Computed values

We ran r²SCAN on an In atom (bonded to 6 O; 3.60 Å from the defect) at an O vacancy holding one H (charge +1; as H on metal; the missing O was bonded to 3 In and 1 Ga; nearest metals In at 2.1 Å, In at 2.1 Å, Ga at 2.4 Å, In at 2.6 Å and In at 3.6 Å) in amorphous In-Ga mixed oxide with a molar In-to-Ga ratio of 3:1 (remark: such values missed their lab check, which had only other elements; a learned potential made the glass) and found that its C_Q(¹¹⁵In) is 215 MHz and its electric-field-gradient (EFG) asymmetry η is 0.45.
When an In atom (bonded to 5 O; 2.85 Å from the defect) at interstitial H (charge -1; as H on metal; nearest metals In at 2.0 Å, In at 2.1 Å, In at 2.8 Å, In at 3.0 Å and Zn at 3.0 Å) in amorphous In-Zn oxide (In:Zn = 2:1) is calculated with LAK on r2SCAN geometries (remark: such values missed their lab check, which had only other elements; a learned potential made the glass; usually not the lowest form at this charge; includes a lasting rearrangement of the glass), the C_Q(¹¹⁵In) is 154 MHz.
When an In atom (bonded to 6 O; 3.56 Å from the defect) at an O vacancy holding one H (charge -1; as H on metal; the missing O was bonded to 1 In, 1 Ga and 2 Zn; nearest metals Zn at 1.6 Å, Ga at 1.7 Å, Zn at 2.0 Å, In at 2.6 Å and Zn at 3.2 Å) in a-InGaZnO (In:Ga:Zn = 4:2:3) is calculated with HSE06 on r2SCAN geometries (remark: such values missed their lab check, which had only other elements; a learned potential made the glass; it may ionize in a larger cell; metals trap two of the electrons, and in HSE06 such forms are almost never as stable as charge +1), the C_Q(¹¹⁵In) is -142 MHz.
When an In atom (bonded to 6 O at 2.11 to 2.26 Å) in amorphous In-Ga oxide (In:Ga = 2:1) (defect-free, quenched sample 3) is calculated with LAK on r2SCAN geometries (remark: such values missed their lab check, which had only other elements; a learned potential made the glass), the C_Q(¹¹⁵In) is 147 MHz.
When an In atom (bonded to 7 O at 2.07 to 2.44 Å) in a-InGaZnO (In:Ga:Zn = 2:1:1) (no defects, quench #8) is calculated with LAK on r2SCAN geometries (remark: such values missed their lab check, which had only other elements; a learned potential made the glass; the sign means little, as η is near 1), the C_Q(¹¹⁵In) is -253 MHz.
When an In atom (bonded to 5 O; to 6 O without the defect; 3.77 Å from the defect) at interstitial H (charge -1; as a hydroxyl; nearest metals Zn at 2.2 Å, Zn at 2.4 Å, Zn at 2.5 Å, In at 2.7 Å and In at 2.7 Å) in amorphous In-Zn oxide (In:Zn = 1:2) is calculated with HSE06 on r2SCAN geometries (remark: such values missed their lab check, which had only other elements; a learned potential made the glass; metals trap two of the electrons, and in HSE06 such forms are almost never as stable as charge +1; includes a lasting rearrangement of the glass), the C_Q(¹¹⁵In) is 210 MHz.
We ran HSE06 on r2SCAN geometries on an In atom (with a share of the trapped electrons; neighbours O at 2.20, 2.24, 2.25 and 2.26 Å; nearest metal In at 2.98 Å; 2.81 Å from the defect) at interstitial H (charge -1; as a hydroxyl; nearest metals Zn at 2.5 Å, Zn at 2.7 Å, In at 2.8 Å, In at 2.8 Å and In at 2.9 Å) in amorphous In-Zn oxide (In:Zn = 5:1) (remark: such values missed their lab check, which had only other elements; a learned potential made the glass; it may ionize in a larger cell; metals trap two of the electrons, and in HSE06 such forms are almost never as stable as charge +1) and found that its C_Q(¹¹⁵In) is 127 MHz and its electric-field-gradient (EFG) asymmetry η is 0.80.
We ran r²SCAN on an In atom (bonded to 6 O; to 7 O without the defect; 2.21 Å from the defect) at an O vacancy holding one H (charge -1; as H on metal; the missing O was bonded to 2 In and 2 Ga; nearest metals Ga at 1.9 Å, In at 2.1 Å, In at 2.2 Å, Ga at 2.3 Å and Ga at 3.6 Å) in amorphous In-Ga mixed oxide with a molar In-to-Ga ratio of 1:1 (remark: such values missed their lab check, which had only other elements; a learned potential made the glass; metals trap two of the electrons, and in HSE06 such forms are almost never as stable as charge +1) and found that its C_Q(¹¹⁵In) is -114 MHz and its electric-field-gradient (EFG) asymmetry η is 0.46.
When an In atom (bonded to 4 O; to 5 O without the defect; 2.94 Å from the defect) at interstitial H (charge -1; as H on metal; nearest metals In at 1.8 Å, In at 2.7 Å, Zn at 2.9 Å, In at 2.9 Å and Zn at 3.5 Å) in amorphous In-Zn oxide (In:Zn = 1:1) is calculated with LAK on r2SCAN geometries (remark: such values missed their lab check, which had only other elements; a learned potential made the glass; the structure isn't a minimum in HSE06; usually not the lowest form at this charge), the C_Q(¹¹⁵In) is -191 MHz.
We ran HSE06 on r2SCAN geometries on an In atom (with a share of the trapped electrons; neighbours O at 2.19, 2.22, 2.38 and 2.50 Å; nearest metal Ga at 2.70 Å; 1.72 Å from the defect) at an O vacancy holding one H (charge -1; as H on metal; the missing O was bonded to 2 In, 1 Ga and 1 Zn; nearest metals In at 1.7 Å, Ga at 1.8 Å, Zn at 2.3 Å, In at 2.5 Å and Zn at 3.8 Å) in a-InGaZnO (In:Ga:Zn = 4:1:1) (remark: such values missed their lab check, which had only other elements; a learned potential made the glass; metals trap two of the electrons, and in HSE06 such forms are almost never as stable as charge +1) and found that its C_Q(¹¹⁵In) is -243 MHz and its electric-field-gradient (EFG) asymmetry η is 0.49.
When an In atom (bonded to 5 O at 2.09 to 2.17 Å) in amorphous In-Ga-Zn oxide (In:Ga:Zn = 1:4:1) (defect-free, quenched sample 5) is calculated with r2SCAN with semicore states (remark: such values missed their lab check, which had only other elements; a learned potential made the glass), the C_Q(¹¹⁵In) is 290 MHz.
We ran HSE06 on r2SCAN geometries on an In atom (with a share of the trapped electrons; neighbours O at 2.08, 2.22 and 2.26 Å; nearest metal In at 2.93 Å; 3.18 Å from the defect) at interstitial H (charge -1; as a hydroxyl; nearest metals In at 2.4 Å, In at 2.6 Å, In at 2.6 Å, In at 2.9 Å and In at 2.9 Å) in In₂O₃ (amorphous) (remark: such values missed their lab check, which had only other elements; a learned potential made the glass; it may ionize in a larger cell; metals trap two of the electrons, and in HSE06 such forms are almost never as stable as charge +1; includes a lasting rearrangement of the glass) and found that its C_Q(¹¹⁵In) is -467 MHz and its electric-field-gradient (EFG) asymmetry η is 0.74.
When an In atom (bonded to 4 O; 3.83 Å from the defect) at an O vacancy with one H 2.8 Å away (charge -1; as H on metal; the missing O was bonded to 2 Ga and 2 Zn; the metals nearest to the vacant site are Ga at 1.5 Å, Ga at 1.6 Å, Zn at 2.5 Å, Zn at 2.8 Å and Ga at 3.6 Å) in underdense amorphous InGaZnO₄ of density 5.24 g/cm³ is calculated with HSE06 on r2SCAN geometries (remark: such values missed their lab check, which had only other elements; a learned potential made the glass; metals trap two of the electrons, and in HSE06 such forms are almost never as stable as charge +1), the C_Q(¹¹⁵In) is -473 MHz.
When an In atom (bonded to 6 O at 2.10 to 2.42 Å) in a-InGaZnO (In:Ga:Zn = 5:1:3) (no defects, quench #5) is calculated with LAK on r2SCAN geometries (remark: such values missed their lab check, which had only other elements; a learned potential made the glass), the C_Q(¹¹⁵In) is -164 MHz.
When an In atom (bonded to 6 O at 2.08 to 2.50 Å) in amorphous In-Ga-Zn oxide (In:Ga:Zn = 3:1:1) (defect-free, quenched sample 6) is calculated with LAK on r2SCAN geometries (remark: such values missed their lab check, which had only other elements; a learned potential made the glass), the C_Q(¹¹⁵In) is -182 MHz.
We ran r²SCAN on an In atom (bonded to 5 O; 2.83 Å from the defect) at interstitial H (charge +1; as a hydroxyl; nearest metals Ga at 2.5 Å, In at 2.6 Å, In at 2.8 Å, In at 3.1 Å and In at 3.3 Å) in a-InGaZnO (In:Ga:Zn = 3:2:1) (remark: such values missed their lab check, which had only other elements; a learned potential made the glass) and found that its C_Q(¹¹⁵In) is 112 MHz and its electric-field-gradient (EFG) asymmetry η is 0.79.